Computed values

crystal & symmetry & system & method & remark & result \\
\hline
Li3CoC4 & No. 71 & - & optB86b-vdW & - & density of states within about 0.2 eV of the Fermi level 0.226 states/eV per atom; spin polarisation near the Fermi level -39.91 %; largest spin moment on one atom 0.244 μB \\
delafossite PtCoO2 & - & - & SOGGA11 & - & density of states within about 0.2 eV of the Fermi level 0.175 states/eV per atom; mean Fermi velocity 6.310 10⁵ m/s \\
Nb5W2 & No. 166 & - & HISS & - & density of states within about 0.2 eV of the Fermi level 0.824 states/eV per atom \\
Y2FeO4 & No. 139 & 2 GPa & BEEF-vdW & - & density of states within about 0.2 eV of the Fermi level 0.312 states/eV per atom; spin polarisation near the Fermi level -62.17 %; largest spin moment on one atom 2.342 μB \\
YScAu2Cd2 & No. 123 & (110) in-plane biaxial strain of +3%, no out-of-plane cell relaxation & AM05 & - & density of states within about 0.2 eV of the Fermi level 0.530 states/eV per atom \\
YRu2Hg3 & P6/mmm & on the lattice of YRu2Zn3 & HSE06 & - & density of states within about 0.2 eV of the Fermi level 0.395 states/eV per atom; spin polarisation near the Fermi level -10.39 %; shear modulus (Hill average) 82.52 GPa; Young's modulus (Hill average) 227.6 GPa; elastic constant C11 379.4 GPa; elastic constant C12 286.7 GPa \\
TiCu5 & No. 216 & uniaxial [110] strain of +1% & r2SCAN+D3(BJ) & - & density of states within about 0.2 eV of the Fermi level 0.664 states/eV per atom; energy relative to the unstrained cell 0.754 meV/atom; uniaxial stress, positive in tension 1.968 GPa \\
ScHfIrCo & F-43m & - & r2SCAN+SOC & - & density of states within about 0.2 eV of the Fermi level 0.298 states/eV per atom; largest spin moment on one atom 1.445 μB; largest orbital moment on one atom, in size 0.043 μB \\
Cu3Pd3In2SnSb & Pm & +1.5% biaxial strain in the (001) plane, other dimensions held & PBEsol & - & density of states within about 0.2 eV of the Fermi level 0.293 states/eV per atom; mean in-plane stress, positive in tension 3.682 GPa \\
Y8ON & C2 & +3% biaxial strain in the (010) plane & MS1 & - & density of states within about 0.2 eV of the Fermi level 1.426 states/eV per atom \\
WIr2Co & No. 63 & - & PBEsol & - & density of states within about 0.2 eV of the Fermi level 0.833 states/eV per atom \\
CoSc2O & No. 166 & uniaxial [0001] strain of -3% & r2SCAN & - & density of states within about 0.2 eV of the Fermi level 0.661 states/eV per atom; mean Fermi velocity 3.228 10⁵ m/s; energy relative to the unstrained cell 7.743 meV/atom; uniaxial stress, positive in tension -6.406 GPa \\
Co2Sb3 & R-3c & on the lattice of Mo2Sb3 & OFR2 & - & density of states within about 0.2 eV of the Fermi level 0.849 states/eV per atom \\
C15 TaV2 & Fd-3m & - & HSE06 & - & density of states within about 0.2 eV of the Fermi level 1.342 states/eV per atom \\
Zr2CoNiSi2 & No. 12 & ε = +1.5% along [100], all other strain components zero & PBEsol & - & density of states within about 0.2 eV of the Fermi level 0.582 states/eV per atom; energy relative to the unstrained cell 3.428 meV/atom; uniaxial stress, positive in tension 4.866 GPa \\
AgAu2InBi2 & No. 115 & - & WC & - & density of states within about 0.2 eV of the Fermi level 0.403 states/eV per atom \\
NbNi2 & No. 227 & +1.6% isotropic strain within the (001) plane & r2SCAN & - & density of states within about 0.2 eV of the Fermi level 1.652 states/eV per atom; energy relative to the unstrained cell 5.510 meV/atom; mean in-plane stress, positive in tension 4.636 GPa \\
Hf6Ga2B & No. 123 & - & LDA & - & density of states within about 0.2 eV of the Fermi level 0.671 states/eV per atom \\
BaLaPt & No. 129 & - & PBEsol & doubtful & density of states within about 0.2 eV of the Fermi level 1.008 states/eV per atom \\
VNbCN & C2/m & at 6 GPa & r2SCAN & - & density of states within about 0.2 eV of the Fermi level 0.353 states/eV per atom \\
Ge2Te3 & No. 162 & - & TASK & - & density of states within about 0.2 eV of the Fermi level 0.326 states/eV per atom \\
AuAg4 & No. 71 & - & r2SCAN+rVV10 & - & density of states within about 0.2 eV of the Fermi level 0.240 states/eV per atom \\
Pt3Al & No. 221 & - & LDA & - & density of states within about 0.2 eV of the Fermi level 0.673 states/eV per atom; mean Fermi velocity 3.838 10⁵ m/s \\
Ta4SnC2S & No. 187 & - & MS2 & - & density of states within about 0.2 eV of the Fermi level 0.372 states/eV per atom \\
MgYAg2 & P63/mmc & - & r2SCAN+rVV10 & - & density of states within about 0.2 eV of the Fermi level 0.690 states/eV per atom \\
Mn3In2Si & Cmmm & - & HSEsol & - & density of states within about 0.2 eV of the Fermi level 0.438 states/eV per atom; spin polarisation near the Fermi level -32.53 % \\
CoCuAuNi2 & P4mm & +0.8% biaxial strain in the (001) plane & HSE06 & - & density of states within about 0.2 eV of the Fermi level 0.261 states/eV per atom; spin polarisation near the Fermi level -9.27 %; largest spin moment on one atom 1.960 μB \\
Zr3NbCN3 & No. 38 & - & PBEsol & - & density of states within about 0.2 eV of the Fermi level 0.320 states/eV per atom; shear modulus (Hill average) 170.7 GPa; Young's modulus (Hill average) 423.9 GPa; Poisson's ratio (Hill average) 0.241; longitudinal speed of sound in a polycrystal 8.180 km/s; transverse speed of sound in a polycrystal 4.777 km/s \\
Nb2V3Mo & No. 166 & (0001) in-plane biaxial strain of -3%, no out-of-plane cell relaxation & r2SCAN & doubtful: the average over energy may be far from the value at the Fermi level itself, and can even change the other way & density of states within about 0.2 eV of the Fermi level 0.652 states/eV per atom \\
CaMn2NP & No. 63 & - & PBEsol & - & density of states within about 0.2 eV of the Fermi level 0.660 states/eV per atom; spin polarisation near the Fermi level -19.13 %; largest spin moment on one atom 0.992 μB; magnetocrystalline anisotropy (positive for an easy axis) -0.016 meV/atom; magnetocrystalline anisotropy per volume (positive for an easy axis) -0.204 MJ/m³; orbital moment of the most magnetic element 0.025 μB \\
V3GaC & Cmcm & at 1.5 GPa & r2SCAN & - & density of states within about 0.2 eV of the Fermi level 0.570 states/eV per atom \\
Mg5Au3 & No. 65 & - & HSE12s & - & density of states within about 0.2 eV of the Fermi level 0.240 states/eV per atom \\